Nb2W3Mo6 [C2/m] | PET-OMAD-S (machine-learned potential) | bulk modulus: 247 GPa
BaW3Se3 [P63/m] | PET-MAD-S 1.6 (machine-learned potential) | bulk modulus: 54 GPa
Nb2Ti3C5 [C2/m] | SevenNet-l3i5 (machine-learned potential) | bulk modulus: 270 GPa
LaAuInGa2 [Imm2] | PET-OMat-S (machine-learned potential) | bulk modulus: 71 GPa
Sr6S5Se [C2/m] | PET-OMat-S (machine-learned potential) | bulk modulus: 45 GPa
Cd2HgS2Se [Cmc2_1] | GGA-PBEsol | bulk modulus: 58 GPa
K2Li2TiS4 [P1] | MACE-MPA-0+D3(BJ) (machine-learned potential) | bulk modulus: 23 GPa
Y3Pd2Ga [P4/mmm] | GGA-PBEsol | bulk modulus: 87 GPa
Al4Se3SCl4 [P3m1] | rev-vdW-DF2 | bulk modulus: 25 GPa
TiTaNb3 [C2/m] | MACE-MPA-0 (machine-learned potential) | bulk modulus: 152 GPa
Sn3GeSi9C [Cm] | GGA-PBEsol | bulk modulus: 79 GPa
Pd4Au [Immm] | EAM (force field) | bulk modulus: 184 GPa
Sr4AsPClBr [P2/m] | HSE | bulk modulus: 31 GPa
Sc6PtCu5 [Cmmm] | GGA-PBEsol | bulk modulus: 106 GPa
Nb3V5 [Cmmm] | GGA-PBEsol | bulk modulus: 187 GPa
Cd3HgZn2Te6 [P3m1] | GGA-PBEsol | bulk modulus: 44 GPa